| Formula | Symmetry | Case | Method | Remark | Result |
|---|---|---|---|---|---|
| Sn4Ge3 | C2/m | at 6 GPa | DFT-PBE | doubtful | density of states within about 0.2 eV of the Fermi level 0.458 states/eV per atom |
| B1 argentous fluoride | - | - | AM05 | doubtful | density of states within about 0.2 eV of the Fermi level 0.160 states/eV per atom |
| orthorhombic FeCoPtNi | Pmmm | - | DFT (LDA) | - | density of states within about 0.2 eV of the Fermi level 0.800 states/eV per atom; mean Fermi velocity 3.503 10⁵ m/s; spin polarisation near the Fermi level -39.16 %; largest spin moment on one atom 2.821 μB |
| cubic RuCu2 | Fm-3m | on the lattice of CoCu2 | DFT-PBE | doubtful | density of states within about 0.2 eV of the Fermi level 0.649 states/eV per atom; spin polarisation near the Fermi level -34.15 % |
| tantalum(IV) selenide | - | free-standing 2D crystal | DFT-r2SCAN | - | density of states within about 0.2 eV of the Fermi level 0.771 states/eV per atom |
| α-titanium | P6_3/mmc | - | RPBE | - | density of states within about 0.2 eV of the Fermi level 1.026 states/eV per atom; mean Fermi velocity 2.829 10⁵ m/s |
| orthorhombic TiMoSi4 | F222 | +4.5% uniaxial strain along [001] | DFT-r2SCAN | - | density of states within about 0.2 eV of the Fermi level 0.338 states/eV per atom |
| tetragonal TaRuCoAl | P4mm | at 4 GPa | DFT-PBE | - | density of states within about 0.2 eV of the Fermi level 0.566 states/eV per atom; mean Fermi velocity 3.353 10⁵ m/s |